Simulation summary

a mean-field microkinetic model on optB88-vdW//rev-vdW-DF2 (worse than guessing on published processes) gives thermal ALD of Ti5Si3 on Si/Ti-terminated Ti5Si3(0001) from Ti(CH3)2Cp2, then SiH2I2 (doses: 10 Pa for 2 s then 100 Pa for 10 s, with 5 s purges) (remark: this model missed its lab check; the model has no sink for the precursor's carbon, so any that stays limits growth; no growth of Ti5Si3, with solid SiC favoured; that may be false, as this functional puts deposition too far uphill; not yet steady) a net Si growth per cycle (200 °C) of 0.00 atoms/nm² and a net Ti growth per cycle (200 °C) of 0.00 atoms/nm².